First-principles data

Calculations on the (0001) surface of V5Ge3 [#193] with DFT-r2SCAN yield an E_surf of 1.70 J/m².

With G0W0@r2SCAN (with r2SCAN's spin-orbit coupling added), we obtain for Lu4Zr3O10SCl2 [#6] a minimum vertical band gap from one-shot GW with spin-orbit coupling of 5.18 eV and a computed G0W0+SOC direct–fundamental gap difference of 0.00 eV.